Relaxed structures from a DFT study of S on N's site at the perfect basal screw dislocation in GaN (P63mc)

They can include metastable forms and reference structures, such as a clean host or a free molecule. Learned potentials proposed many of the starting structures, and made any amorphous part.

The defect in the dipole's cell (Ga288N287S, charge +1), relaxed in r2SCAN:
576
Lattice="16.6421 -15.5336 1.5917 16.5744 15.5336 -1.592 0 0 12.7345" pbc="T T T"
N 23.262 7.472 -0.668
Ga 23.247 5.54 -0.55
Ga 10.366 8.076 -0.629
N 12.207 7.447 -0.475
Ga 21.421 8.108 -0.507
N 21.433 10.054 -0.491
Ga 12.213 10.661 -0.491
N 21.419 4.884 -0.39
Ga 12.219 5.497 -0.417
N 17.738 7.459 -0.403
Ga 15.897 8.09 -0.398
N 15.902 10.04 -0.403
Ga 17.74 10.681 -0.396
N 15.903 4.864 -0.311
Ga 17.735 5.51 -0.318
N 17.738 12.63 -0.323
Ga 15.902 13.262 -0.3
N 12.203 2.263 -0.183
Ga 21.341 2.938 -0.199
N 17.717 2.274 -0.127
Ga 15.884 2.915 -0.141
N 15.925 -0.318 0.139
Ga 17.751 0.327 0.116
N 21.439 -0.319 0.21
Ga 12.239 0.318 0.182
N 3.864 2.275 0.206
Ga 29.792 2.915 0.215
N 17.766 -2.903 0.325
Ga 15.927 -2.266 0.301
Ga 23.243 0.336 0.294
N 12.244 -2.917 0.391
Ga 21.455 -2.274 0.419
N 10.429 -0.322 0.379
N 25.99 2.248 0.413
Ga 10.412 -2.264 0.534
N 23.295 -2.892 0.623
Ga 7.611 2.902 0.559
N 7.613 4.852 0.609
N 10.403 -5.499 0.655
Ga 23.306 -4.852 0.652
Ga 26.039 5.526 0.668
N 27.014 -5.504 0.935
Ga 6.7 -4.842 0.943
N 9.43 7.44 0.948
Ga 24.197 8.109 0.902
N 6.691 -2.89 0.967
Ga 27.025 -2.28 1.048
N 24.215 4.868 1.008
Ga 9.443 5.487 0.963
Ga 24.205 2.92 1.099
N 20.498 7.468 1.101
Ga 13.135 8.083 1.123
N 13.14 10.032 1.105
Ga 20.504 10.686 1.118
N 28.855 -2.922 1.196
Ga 4.855 -2.268 1.176
N 27.039 -0.329 1.182
N 9.392 2.248 1.243
N 13.146 4.858 1.199
Ga 20.489 5.524 1.205
N 14.976 7.452 1.194
Ga 18.657 8.099 1.182
N 18.665 10.047 1.188
Ga 14.978 10.672 1.19
Ga 6.646 0.351 1.317
N 18.659 4.873 1.281
Ga 14.98 5.502 1.267
N 14.978 12.622 1.274
Ga 18.662 13.268 1.277
N 4.839 -0.318 1.39
N 32.541 -0.321 1.449
Ga 28.853 0.314 1.398
N 20.447 2.274 1.417
Ga 13.132 2.911 1.4
Ga 18.625 2.924 1.449
Ga 1.155 0.327 1.478
N 14.965 2.27 1.465
N 15.026 -13.269 1.727
Ga 18.686 -12.612 1.749
N 18.679 -0.317 1.734
Ga 14.996 0.322 1.713
N 13.174 -0.322 1.789
Ga 20.498 0.335 1.754
N 28.815 2.265 1.774
Ga 4.798 2.926 1.837
N 18.699 -10.662 1.91
Ga 15.027 -10.024 1.923
N 15.007 -2.907 1.908
Ga 18.687 -2.268 1.909
N 13.188 -10.671 1.99
Ga 20.537 -10.021 1.997
N 15.009 -8.077 1.993
Ga 18.695 -7.438 2.007
N 18.696 -5.488 1.999
Ga 15.01 -4.855 1.994
N 20.527 -2.902 2.011
Ga 13.169 -2.269 1.956
N 24.29 -0.31 2.013
Ga 9.445 0.321 1.962
N 6.592 2.243 2.023
Ga 26.993 2.916 1.991
N 20.534 -8.073 2.093
Ga 13.172 -7.436 2.065
N 13.171 -5.493 2.078
Ga 20.536 -4.857 2.071
N 9.459 -8.07 2.246
N 9.464 -2.903 2.167
Ga 24.245 -2.263 2.223
N 26.998 4.859 2.197
Ga 6.664 5.487 2.19
Ga 24.235 -7.453 2.298
N 24.242 -5.494 2.264
Ga 9.473 -4.849 2.262
N 7.633 -5.479 2.517
Ga 26.08 -4.864 2.511
Ga 7.641 -2.253 2.549
N 23.266 7.452 2.511
N 26.07 -2.908 2.595
N 10.387 4.85 2.596
Ga 23.263 5.503 2.612
Ga 10.366 8.076 2.552
N 12.207 7.448 2.707
Ga 21.427 8.101 2.678
N 21.436 10.05 2.693
Ga 12.213 10.662 2.69
N 3.924 -2.898 2.768
Ga 29.785 -2.278 2.813
N 7.687 -0.31 2.759
Ga 26.054 0.313 2.78
N 23.194 2.247 2.783
Ga 10.376 2.907 2.833
N 21.427 4.879 2.79
Ga 12.218 5.497 2.766
N 17.738 7.459 2.781
Ga 15.897 8.09 2.786
N 15.902 10.04 2.78
Ga 17.741 10.681 2.788
N 15.902 4.864 2.873
Ga 17.735 5.51 2.867
N 17.739 12.63 2.86
Ga 15.903 13.262 2.88
N 2.082 -0.316 3.044
N 29.79 -0.326 2.971
Ga 3.906 0.34 3.03
N 12.202 2.263 3.001
Ga 15.884 2.915 3.044
Ga 21.392 2.93 2.958
Ga 31.617 0.319 3.056
N 17.715 2.273 3.059
N 17.769 -13.261 3.321
Ga 15.947 -12.617 3.332
N 15.924 -0.318 3.323
Ga 17.749 0.327 3.301
N 21.445 -0.32 3.39
Ga 12.239 0.318 3.366
N 3.867 2.275 3.39
Ga 29.763 2.915 3.37
N 15.944 -10.669 3.499
Ga 17.781 -10.023 3.509
N 17.766 -2.903 3.508
Ga 15.926 -2.267 3.484
Ga 23.25 0.346 3.459
N 25.989 2.241 3.533
N 21.464 -10.657 3.59
Ga 12.26 -10.025 3.607
N 17.772 -8.075 3.592
Ga 15.934 -7.439 3.585
N 15.933 -5.491 3.587
Ga 17.771 -4.854 3.582
N 12.245 -2.914 3.575
Ga 21.458 -2.275 3.601
N 10.428 -0.322 3.563
N 12.24 -8.079 3.661
Ga 21.465 -7.445 3.699
N 21.468 -5.49 3.678
Ga 12.245 -4.858 3.675
Ga 10.412 -2.264 3.718
Ga 7.61 2.903 3.743
Ga 10.402 -7.436 3.821
N 10.405 -5.49 3.842
Ga 23.306 -4.855 3.832
N 23.297 -2.895 3.804
N 7.612 4.853 3.793
Ga 26.05 5.505 3.826
N 23.301 -8.092 3.867
N 27.015 -5.504 4.113
Ga 6.699 -4.838 4.13
Ga 9.443 5.487 4.147
N 9.431 7.442 4.131
Ga 24.2 8.096 4.079
N 6.691 -2.887 4.152
Ga 27.025 -2.279 4.22
Ga 24.212 2.907 4.248
N 24.222 4.855 4.188
N 20.5 7.462 4.283
Ga 13.135 8.081 4.305
N 13.142 10.03 4.286
Ga 20.504 10.684 4.301
N 28.856 -2.922 4.377
Ga 4.855 -2.266 4.361
N 27.045 -0.33 4.356
N 9.392 2.249 4.427
N 13.145 4.859 4.382
Ga 20.496 5.516 4.383
N 14.976 7.452 4.377
Ga 18.659 8.097 4.365
N 18.665 10.046 4.371
Ga 14.98 10.671 4.372
Ga 6.646 0.352 4.502
N 18.663 4.871 4.464
Ga 14.979 5.502 4.45
N 14.982 12.621 4.456
Ga 18.661 13.268 4.461
N 4.839 -0.317 4.575
N 32.544 -0.321 4.629
Ga 28.859 0.31 4.574
N 14.962 2.27 4.648
N 20.467 2.273 4.584
Ga 13.13 2.912 4.583
Ga 18.639 2.921 4.625
Ga 1.157 0.327 4.66
N 15.013 -13.265 4.902
Ga 18.691 -12.611 4.933
N 18.683 -0.317 4.916
Ga 14.996 0.322 4.897
Ga 20.503 0.336 4.932
N 28.824 2.259 4.945
N 13.173 -0.321 4.973
Ga 4.797 2.926 5.023
N 18.701 -10.661 5.094
Ga 15.023 -10.027 5.103
N 15.007 -2.908 5.092
Ga 13.169 -2.269 5.14
Ga 18.688 -2.268 5.092
Ga 9.445 0.321 5.146
Ga 27.001 2.915 5.075
N 13.187 -10.674 5.17
Ga 20.538 -10.022 5.18
N 15.01 -8.079 5.176
Ga 13.172 -7.441 5.245
Ga 18.696 -7.439 5.191
N 18.696 -5.489 5.182
Ga 15.009 -4.856 5.178
N 20.527 -2.905 5.192
N 24.296 -0.317 5.193
N 6.591 2.244 5.208
N 20.534 -8.073 5.276
N 13.172 -5.496 5.26
Ga 20.536 -4.859 5.253
N 9.463 -8.082 5.425
N 24.24 -5.502 5.444
Ga 9.471 -4.848 5.446
N 9.462 -2.901 5.352
Ga 24.246 -2.269 5.402
N 27.004 4.853 5.368
Ga 6.664 5.487 5.375
Ga 24.235 -7.458 5.48
N 7.634 -5.487 5.699
Ga 26.078 -4.875 5.688
Ga 7.64 -2.25 5.733
N 23.267 7.446 5.692
Ga 10.366 8.078 5.737
N 26.068 -2.922 5.764
N 10.387 4.851 5.78
Ga 23.266 5.496 5.785
N 7.687 -0.308 5.944
Ga 26.059 0.311 5.935
N 12.206 7.449 5.891
Ga 21.428 8.097 5.859
N 21.436 10.047 5.876
Ga 12.219 10.652 5.874
N 3.923 -2.899 5.952
Ga 29.79 -2.282 5.992
N 23.198 2.24 5.969
Ga 10.376 2.907 6.017
N 21.429 4.875 5.973
Ga 12.218 5.497 5.95
Ga 17.735 5.509 6.047
N 17.738 7.458 5.963
Ga 15.897 8.09 5.969
N 15.902 10.04 5.964
Ga 17.74 10.68 5.971
N 17.737 12.631 6.045
N 29.798 -0.329 6.149
Ga 21.393 2.926 6.135
N 15.902 4.864 6.055
Ga 15.9 13.263 6.066
N 2.079 -0.315 6.229
Ga 3.904 0.34 6.215
Ga 31.625 0.316 6.236
N 12.202 2.263 6.185
N 17.715 2.272 6.233
Ga 15.884 2.914 6.223
N 17.77 -13.261 6.5
Ga 15.947 -12.617 6.504
N 15.925 -0.318 6.506
Ga 17.751 0.326 6.482
Ga 29.795 2.915 6.524
N 21.446 -0.326 6.572
Ga 12.238 0.319 6.55
Ga 23.247 0.339 6.628
N 3.863 2.275 6.575
N 15.944 -10.669 6.679
Ga 17.781 -10.024 6.691
N 17.767 -2.904 6.692
Ga 15.927 -2.267 6.668
N 10.428 -0.322 6.747
N 26.004 2.247 6.653
N 21.464 -10.657 6.774
Ga 12.262 -10.025 6.784
N 12.241 -8.079 6.845
N 17.772 -8.075 6.776
Ga 15.934 -7.439 6.767
N 15.933 -5.491 6.771
Ga 17.772 -4.854 6.765
N 12.245 -2.915 6.758
Ga 21.454 -2.28 6.782
Ga 21.463 -7.447 6.883
N 21.465 -5.494 6.862
Ga 12.245 -4.858 6.857
Ga 10.412 -2.264 6.902
Ga 7.61 2.903 6.927
Ga 10.403 -7.437 6.998
N 10.405 -5.492 7.024
Ga 23.303 -4.867 7.012
N 23.291 -2.911 6.977
N 7.613 4.853 6.977
Ga 26.046 5.521 6.99
N 23.302 -8.091 7.053
N 27.014 -5.499 7.299
Ga 6.699 -4.84 7.311
N 6.691 -2.889 7.335
Ga 9.443 5.488 7.331
N 9.43 7.443 7.315
Ga 24.197 8.099 7.258
Ga 27.037 -2.328 7.376
Ga 24.215 2.915 7.423
N 24.225 4.858 7.373
Ga 4.855 -2.267 7.544
N 27.068 -0.375 7.489
N 20.499 7.463 7.465
Ga 13.136 8.078 7.49
Ga 18.658 8.097 7.548
N 13.143 10.027 7.473
Ga 20.504 10.683 7.484
N 28.868 -2.933 7.559
N 9.391 2.249 7.611
N 13.146 4.859 7.566
N 18.659 4.871 7.645
Ga 14.98 5.5 7.634
Ga 20.491 5.517 7.561
N 14.977 7.451 7.561
N 18.665 10.046 7.555
Ga 14.979 10.671 7.557
N 14.977 12.623 7.641
Ga 18.661 13.268 7.644
Ga 28.872 0.297 7.749
Ga 6.645 0.352 7.685
N 4.838 -0.318 7.758
N 32.537 -0.319 7.819
Ga 1.152 0.327 7.846
N 14.965 2.27 7.831
N 20.446 2.265 7.75
Ga 13.132 2.912 7.767
Ga 18.626 2.921 7.801
N 15.03 -13.269 8.078
Ga 18.684 -12.612 8.118
N 18.682 -0.319 8.1
Ga 14.997 0.322 8.08
Ga 20.504 0.329 8.115
N 28.872 2.249 8.106
Ga 27.124 2.978 8.054
N 13.174 -0.322 8.157
Ga 4.797 2.926 8.206
N 13.19 -10.675 8.348
N 18.698 -10.662 8.278
Ga 15.027 -10.026 8.284
N 15.008 -2.908 8.275
Ga 13.169 -2.269 8.324
Ga 18.688 -2.27 8.276
Ga 9.444 0.321 8.329
Ga 20.536 -10.023 8.365
N 15.01 -8.078 8.359
Ga 13.174 -7.437 8.426
Ga 18.695 -7.439 8.375
N 13.172 -5.494 8.443
N 18.696 -5.489 8.366
Ga 15.01 -4.855 8.361
Ga 20.536 -4.859 8.438
N 20.529 -2.904 8.377
N 24.269 -0.358 8.378
N 6.591 2.243 8.391
N 20.533 -8.074 8.461
N 9.463 -2.904 8.536
N 27.017 4.863 8.522
N 9.462 -8.076 8.603
N 24.241 -5.493 8.633
Ga 9.472 -4.851 8.63
Ga 24.218 -2.31 8.583
Ga 6.663 5.487 8.558
Ga 24.235 -7.453 8.666
N 7.633 -5.487 8.881
Ga 26.08 -4.868 8.879
Ga 7.64 -2.253 8.917
N 23.264 7.453 8.872
Ga 10.365 8.078 8.921
N 26.074 -2.9 8.956
N 10.387 4.851 8.963
Ga 23.252 5.509 8.962
Ga 21.425 8.101 9.042
N 3.923 -2.9 9.135
N 7.687 -0.31 9.127
Ga 26.069 0.009 9.071
Ga 12.218 5.497 9.134
N 12.206 7.449 9.075
N 17.738 7.458 9.147
N 15.902 10.04 9.148
N 21.435 10.049 9.06
Ga 12.219 10.649 9.06
Ga 29.784 -2.283 9.182
N 23.149 2.244 9.165
Ga 10.377 2.907 9.2
N 15.903 4.863 9.24
N 21.418 4.875 9.153
Ga 17.735 5.509 9.231
Ga 15.897 8.09 9.153
Ga 17.74 10.68 9.155
N 17.737 12.631 9.228
Ga 15.9 13.263 9.249
N 29.779 -0.326 9.343
Ga 21.344 2.923 9.303
N 2.079 -0.316 9.412
Ga 3.904 0.34 9.398
Ga 31.611 0.32 9.427
N 12.202 2.263 9.368
N 17.718 2.273 9.42
Ga 15.885 2.914 9.408
N 17.76 -13.26 9.688
Ga 15.934 -12.619 9.698
N 15.926 -0.318 9.69
Ga 12.239 0.318 9.733
Ga 17.752 0.326 9.666
N 21.446 -0.322 9.758
Ga 23.255 0.342 9.828
N 3.862 2.275 9.758
Ga 29.747 2.919 9.751
N 15.939 -10.67 9.866
Ga 17.778 -10.025 9.876
Ga 17.771 -4.854 9.949
N 12.244 -2.916 9.942
N 17.767 -2.903 9.876
Ga 15.927 -2.267 9.851
N 10.428 -0.322 9.93
S 25.965 2.232 9.9
N 21.463 -10.657 9.958
Ga 12.276 -10.009 9.965
N 12.245 -8.072 10.028
N 17.771 -8.076 9.96
Ga 15.934 -7.439 9.952
N 15.933 -5.491 9.955
N 21.466 -5.492 10.047
Ga 12.244 -4.861 10.041
Ga 21.453 -2.275 9.971
Ga 21.463 -7.446 10.067
Ga 10.412 -2.265 10.086
Ga 7.61 2.903 10.11
N 23.301 -8.091 10.236
Ga 10.4 -7.446 10.185
N 10.403 -5.499 10.209
Ga 23.304 -4.862 10.207
N 23.293 -2.903 10.181
N 7.613 4.853 10.16
Ga 26.047 5.471 10.188
Ga 24.201 8.09 10.443
N 27.013 -5.499 10.485
Ga 6.7 -4.843 10.495
N 6.691 -2.891 10.519
Ga 9.443 5.487 10.515
N 9.43 7.442 10.499
Ga 27.04 -2.327 10.618
N 24.183 4.893 10.572
N 20.5 7.465 10.649
N 28.87 -2.937 10.749
Ga 4.855 -2.268 10.727
N 27.041 -0.378 10.738
Ga 23.909 3.001 10.738
N 13.146 4.859 10.75
Ga 20.491 5.519 10.748
N 14.976 7.451 10.745
Ga 13.136 8.08 10.676
Ga 18.658 8.098 10.731
N 13.142 10.029 10.66
N 18.664 10.046 10.738
Ga 14.979 10.671 10.741
Ga 20.503 10.686 10.667
N 9.392 2.249 10.794
N 18.659 4.872 10.83
Ga 14.98 5.501 10.818
N 14.98 12.622 10.826
Ga 18.661 13.269 10.827
N 4.839 -0.318 10.941
Ga 6.646 0.352 10.868
N 32.537 -0.319 11
Ga 1.152 0.328 11.028
Ga 28.847 0.305 10.953
N 14.965 2.27 11.015
N 20.456 2.278 10.958
Ga 13.132 2.912 10.951
Ga 18.628 2.922 10.993
N 14.999 -13.264 11.274
Ga 18.685 -12.612 11.301
N 13.174 -0.323 11.34
N 18.683 -0.316 11.284
Ga 14.997 0.322 11.264
Ga 20.503 0.336 11.3
N 28.834 2.263 11.355
Ga 4.797 2.926 11.389
N 13.179 -10.67 11.539
N 18.698 -10.662 11.462
Ga 15.023 -10.028 11.471
Ga 20.536 -10.022 11.549
N 15.009 -8.08 11.544
Ga 15.01 -4.854 11.545
N 15.008 -2.907 11.459
Ga 13.169 -2.27 11.507
Ga 18.687 -2.267 11.46
Ga 9.445 0.321 11.513
N 20.533 -8.073 11.645
Ga 13.175 -7.433 11.612
Ga 18.695 -7.439 11.559
N 13.172 -5.492 11.627
N 18.696 -5.489 11.55
Ga 20.535 -4.857 11.622
N 20.526 -2.903 11.563
N 24.285 -0.302 11.575
N 6.591 2.243 11.574
N 9.463 -2.904 11.719
Ga 27.095 2.999 11.749
Ga 6.663 5.487 11.742
N 9.463 -8.109 11.788
N 24.239 -5.499 11.818
Ga 9.472 -4.851 11.813
Ga 24.244 -2.263 11.778
N 27.005 4.904 11.769
Ga 24.234 -7.456 11.85
N 7.635 -5.492 12.064
Ga 26.076 -4.874 12.069
Ga 7.641 -2.252 12.1
N 10.388 4.85 12.146
N 26.064 -2.92 12.157
N 3.923 -2.898 12.318
N 7.687 -0.31 12.309
Ga 26.047 0.299 12.342
Ga 29.788 -2.281 12.369
N 23.145 2.26 12.392
Ga 10.377 2.907 12.384
N 29.785 -0.327 12.526
N 2.079 -0.315 12.595
Ga 3.904 0.34 12.581
Ga 31.616 0.315 12.61
N 17.761 -13.26 12.869
Ga 15.936 -12.618 12.878
N 15.939 -10.669 13.049
N 21.463 -10.657 13.141
Ga 17.778 -10.024 13.059
N 17.771 -8.075 13.143
Ga 15.933 -7.439 13.135
N 15.933 -5.491 13.138
Ga 17.771 -4.853 13.133
Ga 12.277 -10.004 13.159
N 12.244 -8.068 13.212
N 21.468 -5.489 13.23
Ga 12.243 -4.861 13.225
Ga 21.465 -7.444 13.251
N 23.301 -8.092 13.421
Ga 10.397 -7.447 13.366
